- CdCl2-type nickel dichloride, sheet, thickness 1 layer: PBE+D2 electron affinity χ 5.41 eV
- iron (Fm-3m, cubic), (001) surface, 8.5 Å thick film: PBEsol (remark: doubtful) specific surface energy 3.88 J m-2 [measured: Fe (δ, Im-3m): mean surface energy 1.91 J/m² (at melting point, in argon, zero creep)]
- MoSSe (P-3m1, trigonal): PBE+D3(BJ) average volume per atom 18.6 Å³/atom
- Hf3CN2 (I4/mmm): PBE (remark: without LO-TO splitting) maximum zone-center phonon frequency (no LO-TO splitting) 563 cm-1